K2NiF4-type rubidium tetrafluorozincate (space group I4/mmm, tetragonal) by PET-MAD corrected by r2SCAN -> heat of fusion per mass 246 kJ/kg, size of the change of volume on melting 24.3 %